DFT results

| crystal | space group | theory | result |
|---|---|---|---|
| Li5MgIn2 | R-3m, no. 166 | r²SCAN | ρ_0λ 11.7 10⁻¹⁶ Ω m²; best-axis resistivity scaling figure of merit ρ_0 × λ 11.2 10⁻¹⁶ Ω m²; (ρλ)_max (worst axis) 12.8 10⁻¹⁶ Ω m²; spin polarization P of the electric current (P < 0 for minority spin) 0.00 % |
| MnCoGa | I4mm, no. 107 | r²SCAN | ρ_0λ 14.5 10⁻¹⁶ Ω m²; best-axis resistivity scaling figure of merit ρ_0 × λ 14.0 10⁻¹⁶ Ω m²; (ρλ)_max (worst axis) 14.7 10⁻¹⁶ Ω m²; spin polarization P of the electric current (P < 0 for minority spin) 100 % |
| HfNb2P | I-4, no. 82 | r²SCAN | ρ_0λ 29.2 10⁻¹⁶ Ω m²; best-axis resistivity scaling figure of merit ρ_0 × λ 28.5 10⁻¹⁶ Ω m²; (ρλ)_max (worst axis) 30.6 10⁻¹⁶ Ω m²; spin polarization P of the electric current (P < 0 for minority spin) 0.00 % |
| LaNi4Rh | Cmmm, no. 65 | r²SCAN | ρ_0λ 13.0 10⁻¹⁶ Ω m²; best-axis resistivity scaling figure of merit ρ_0 × λ 11.6 10⁻¹⁶ Ω m²; (ρλ)_max (worst axis) 13.9 10⁻¹⁶ Ω m²; spin polarization P of the electric current (P < 0 for minority spin) -6 % |
| FeCo6 | C2/m, no. 12 | r²SCAN | ρ_0λ 6.3 10⁻¹⁶ Ω m²; best-axis resistivity scaling figure of merit ρ_0 × λ 6.0 10⁻¹⁶ Ω m²; (ρλ)_max (worst axis) 6.5 10⁻¹⁶ Ω m²; spin polarization P of the electric current (P < 0 for minority spin) 59 % |
| anti-CdI2-type tantalum hemicarbide | - | r²SCAN | ρ_0λ 22.0 10⁻¹⁶ Ω m²; best-axis resistivity scaling figure of merit ρ_0 × λ 19.5 10⁻¹⁶ Ω m²; (ρλ)_max (worst axis) 23.6 10⁻¹⁶ Ω m²; spin polarization P of the electric current (P < 0 for minority spin) 0.00 % |
| NbTe5 | Cmcm, no. 63 | r²SCAN | ρ_0λ 28.2 10⁻¹⁶ Ω m²; best-axis resistivity scaling figure of merit ρ_0 × λ 18.6 10⁻¹⁶ Ω m²; (ρλ)_max (worst axis) 181.0 10⁻¹⁶ Ω m²; spin polarization P of the electric current (P < 0 for minority spin) 0.00 % |
| ZrSnTe | P4/nmm, no. 129 | r²SCAN+rVV10 | ρ_0λ 50.8 10⁻¹⁶ Ω m²; best-axis resistivity scaling figure of merit ρ_0 × λ 36.3 10⁻¹⁶ Ω m²; (ρλ)_max (worst axis) 253.3 10⁻¹⁶ Ω m²; spin polarization P of the electric current (P < 0 for minority spin) 0.00 % |
| CaAgSn | P-6m2 | GGA-PBEsol | ρ_0λ 33.1 10⁻¹⁶ Ω m²; best-axis resistivity scaling figure of merit ρ_0 × λ 28.3 10⁻¹⁶ Ω m²; (ρλ)_max (worst axis) 50.5 10⁻¹⁶ Ω m²; spin polarization P of the electric current (P < 0 for minority spin) 0.00 % |
| Ba2NbO4 | I4/mmm | GGA-PBEsol | ρ_0λ 21.9 10⁻¹⁶ Ω m²; best-axis resistivity scaling figure of merit ρ_0 × λ 20.6 10⁻¹⁶ Ω m²; (ρλ)_max (worst axis) 25.3 10⁻¹⁶ Ω m²; spin polarization P of the electric current (P < 0 for minority spin) 0.00 % |
| Sr4Rh3C5 | C2/m | r²SCAN | ρ_0λ 44.2 10⁻¹⁶ Ω m²; best-axis resistivity scaling figure of merit ρ_0 × λ 18.4 10⁻¹⁶ Ω m²; spin polarization P of the electric current (P < 0 for minority spin) 0.00 % |